compound & symmetry & case & functional & remark & result \\
\hline
HoCoNi2Be2 & Cmmm & (221) surface & r2SCAN meta-GGA & - & E_surf 2.21 J/m² \\
NaSbO3–AgTaO3 heterointerface (substrate: LSAT(001)) & - & - & a dielectric-dependent hybrid+SOC & this method failed a lab check: barrier for electrons & Ec(second layer) - Ec(first layer) 1.07 eV \\